GeSiO4 (P3121), interstitial Be by the study of a defect (r2SCAN, against HSE06's band edges) → defect's formation energy in mid-gap, under the growth that favours it 1.79 eV, interstitial's formation energy in mid-gap, from its element -1.49 eV
CdZnTe2 (I-42d), Ge on Te's site by the study of a defect (r2SCAN+rVV10, against HSE06's band edges) → defect's formation energy in mid-gap, under the growth that favours it 1.77 eV
Bi3O2S3 (I4/mmm, No. 139), substitutional Cl on the S site (Cl_S) by the study of a defect (r2SCAN+rVV10, against HSE06's band edges) → defect's formation energy in mid-gap, under the growth that favours it 0.17 eV
orthorhombic LaGaO3, Li in an interstitial position (Li_i) by the study of a defect (r2SCAN, against HSE06's band edges, with one trapped carrier's self-interaction removed) → defect's formation energy in mid-gap, under the growth that favours it 2.17 eV, interstitial's formation energy in mid-gap, from its element 0.64 eV
Cd5OS4 (I-4m2, No. 119), substitutional K on the Cd site (K_Cd) by the study of a defect (r2SCAN, against HSE06's band edges, with one trapped carrier's self-interaction removed) → defect's formation energy in mid-gap, under the growth that favours it 2.14 eV
Zn5Te4Se (P3m1, No. 156), substitutional Ge on the Te site (Ge_Te) by the study of a defect (r2SCAN+rVV10, against HSE06's band edges) → defect's formation energy in mid-gap, under the growth that favours it 1.77 eV
ZnIn4P4S (R3m, No. 160), Mg in an interstitial position (Mg_i) by the study of a defect (r2SCAN, against HSE06's band edges) → defect's formation energy in mid-gap, under the growth that favours it 1.06 eV, interstitial's formation energy in mid-gap, from its element -0.33 eV
SrZnAs2O7 (P21/c), Mn on Zn's site by the study of a defect (r2SCAN, against HSE06's band edges) → defect's formation energy in mid-gap, under the growth that favours it -0.23 eV